Simulation summary

- monoclinic PrAl3(BO3)4: DFT (r2SCAN) rms vibrational amplitude of praseodymium along a single axis at T = 298 K 0.070 Å, rms vibrational amplitude of aluminum along a single axis at T = 298 K 0.060 Å, rms vibrational amplitude of boron along a single axis at T = 298 K 0.064 Å, rms vibrational amplitude of oxygen along a single axis at T = 298 K 0.072 Å
- LaCuGe2 (Cmcm): DFT (r2SCAN) superconducting gap Δ 0.033 meV, London length λ_L 65 nm, coherence length in the superconducting state 2800 nm, phonon-enhanced Sommerfeld coefficient 3.6 mJ/(K² mol of formula units), N(E_F) for both spins 0.27 per eV per atom, Drude plasma energy 3.6 eV
- Ni2PdTiO6 (R3), at 300 K: r²SCAN+U a-axis lattice thermal conductivity 15 W m⁻¹ K⁻¹, lattice contribution to the b-axis thermal conductivity 15 W m⁻¹ K⁻¹, c-axis lattice thermal conductivity 15 W m⁻¹ K⁻¹
- monoclinic CeVO4Cl (C2/m, #12): DFT (r2SCAN) mean Ce on-site force constant 214 N/m, mean V on-site force constant 737 N/m, mean O on-site force constant 203 N/m, mean Cl on-site force constant 63 N/m
- orthorhombic InSnF3 (Cmcm, #63): r²SCAN and r²SCAN+rVV10 (remark: has imaginary modes) high-frequency dielectric constant 4.47, n 2.11, birefringence 0.218, sub-gap reflectivity R 0.128, electronic polarizability volume 11.8 Å³ per formula unit, frequency of the highest polar LO mode 460 cm^-1
- BiVO(PO4) (P-1): r²SCAN+U and HSE06 high-frequency dielectric constant 3.98, ε_ion 7.90, n 2.00, birefringence 0.088, sub-gap reflectivity R 0.111, electronic polarizability volume 12.3 Å³ per formula unit
- enargite-type Cu3PSe4, T = 300 K: DFT (r2SCAN) frequency at which the normalised accumulated lattice thermal conductivity reaches 50% 30 cm^-1, frequency at which the normalised accumulated lattice thermal conductivity reaches 90% 63 cm^-1
- SnSbF5 (Cc): DFT (r2SCAN) max. thickness-shear k² 23.7 %, maximum effective transverse piezoelectric stress constant of a clamped thin film 0.59 C/m2, (e_31,f²/ε)_max 2.0 GPa
- rhombohedral Mg2TaVO6 (R3, #146): r²SCAN+U and HSE06 (remark: signs depend on the cell's orientation) piezoelectric polarisation per unit strain, e11 0.38 C/m2, piezoelectric polarisation per unit strain, e14 0.17 C/m2, piezoelectric polarisation per unit strain, e15 -0.40 C/m2, piezoelectric polarisation per unit strain, e22 0.03 C/m2, piezoelectric polarisation per unit strain, e31 -0.28 C/m2, piezoelectric polarisation per unit strain, e33 0.71 C/m2
- orthorhombic W2O3(PO4)2 (Pnma, #62): DFT (r2SCAN) rms vibrational amplitude of tungsten along a single axis at T = 0 K 0.028 Å, rms vibrational amplitude of phosphorus along a single axis at T = 0 K 0.039 Å, rms vibrational amplitude of oxygen along a single axis at T = 0 K 0.059 Å
- orthorhombic SrGa2Se4 (Cccm, #66): r²SCAN+rVV10 specific heat (300 K) 0.309 J/(g K)
- tetragonal CrZrSbO6 (P42nm, #102): r²SCAN+U u_rms,∥c(Cr, 298 K) 0.051 Å, root-mean-square displacement of chromium perpendicular to the c axis at 298 K 0.057 Å, u_rms,∥c(Zr, 298 K) 0.053 Å, root-mean-square displacement of zirconium perpendicular to the c axis at 298 K 0.066 Å, u_rms,∥c(Sb, 298 K) 0.047 Å, root-mean-square displacement of antimony perpendicular to the c axis at 298 K 0.054 Å
- tetragonal Mg4AgZn (I422, #97): DFT (r2SCAN) pressure coefficient dω/dp of the highest optical phonon 8.1 cm-1/GPa, mode Grüneisen parameter γ(ω_max) 1.76, lowest Grüneisen parameter among modes from 50 cm-1 upward 1.2, K_0 54 GPa
- Ag2Ga2TeS3 (C2): DFT (r2SCAN) frequency of the highest polar LO mode 371 cm^-1
- cubic Nd2O3 (Ia-3, #206), T = 600 K: DFT (r2SCAN) 50% thermal conductivity accumulation frequency at 100 nm grain size 55 cm^-1, 90% thermal conductivity accumulation frequency at 100 nm grain size 133 cm^-1
- hexagonal Ge3Sb2O9 (P63/m, #176), n-type carriers: r²SCAN with spin–orbit coupling (S²σ/τ)_max at T = 300 K 10 ×10¹⁰ W/(m K² s), (S²σ/τ)_max at T = 600 K 21 ×10¹⁰ W/(m K² s), (S²σ/τ)_max at T = 900 K 28 ×10¹⁰ W/(m K² s)
- monoclinic AuInS (P21/c, #14): HSE06 with spin–orbit coupling Seebeck coefficient α (undoped, direction of maximum σ, T = 900 K) 279 μV K⁻¹, intrinsic Seebeck coefficient along the second most conductive axis at 900 K -701 μV K⁻¹, thermopower S at 900 K (undoped, direction of third-highest electrical conductivity) 67 μV K⁻¹
- BaAs (P-62m): r²SCAN+rVV10 and r²SCAN (remark: signs depend on the cell's orientation) piezoelectric polarisation per unit strain, e11 -0.08 C/m2
- AgSO3F (P21), electrons: HSE06 with spin–orbit coupling 900 K Seebeck coefficient when doped to 1e+18 carriers per cubic centimeter -556 μV K⁻¹, 900 K Seebeck coefficient when doped to 1e+19 carriers per cubic centimeter -359 μV K⁻¹, 900 K Seebeck coefficient when doped to 1e+20 carriers per cubic centimeter -174 μV K⁻¹
- orthorhombic K2S3 (Cmc21, #36): r²SCAN and r²SCAN+rVV10 frequency of the highest polar LO mode 468 cm^-1
- AuTe2I (Pmma): r²SCAN with spin–orbit coupling (remark: The undoped crystal's own electrons and holes change the coefficient by 10 μV/K or more up to 10²⁰ per cm³ at 300 K, up to 10²⁰ at 600 K and up to 10²⁰ at 900 K, and the second set's often at heavier doping and lower temperature too. Those values hang on the overlap, and on giving electrons and holes the same relaxation time. r2SCAN can close a real gap. HSE06 gives these bands no gap) equilibrium electron-hole pair density of the undoped crystal at 300 K 1.2e+20 per cm³, equilibrium electron-hole pair density of the undoped crystal at 600 K 1.6e+20 per cm³, equilibrium electron-hole pair density of the undoped crystal at 900 K 2.3e+20 per cm³
- trigonal Ba3ZnTa2O9 (P-3m1, #164), T = 300 K: DFT (r2SCAN) frequency at which the normalised accumulated lattice thermal conductivity reaches 50% 77 cm^-1, frequency at which the normalised accumulated lattice thermal conductivity reaches 90% 330 cm^-1
- hexagonal SrHfSi3O9 (P-6c2, #188), n-type carriers: r²SCAN with spin–orbit coupling 900 K Seebeck coefficient when doped to 1e+18 carriers per cubic centimeter -553 μV K⁻¹, 900 K Seebeck coefficient when doped to 1e+19 carriers per cubic centimeter -356 μV K⁻¹, 900 K Seebeck coefficient when doped to 1e+20 carriers per cubic centimeter -173 μV K⁻¹, 900 K Seebeck coefficient when doped to 1e+21 carriers per cubic centimeter -48 μV K⁻¹
- orthorhombic LiNd2HO3 (Immm, #71): DFT (r2SCAN) shortest Li–H distance 1.74 Å, shortest Li–O distance 1.84 Å, shortest Nd–O distance 2.38 Å